DFT results

DFT-LDA run on Sc2Se2Te (space group R3m, rhombohedral), two-dimensional crystal, 1 ML (remark: doubtful: it includes the strain energy of another functional's geometry) finished: E_form = -1.54 eV per atom
PBE+D3(BJ) run on NbTa3Se8 (space group P-6m2, hexagonal), neutral Se vacancy (V_Se) (site 4 of 4), supercell of 36 atoms finished: DOS within ~0.4 eV of EF = 0.511 states/eV per atom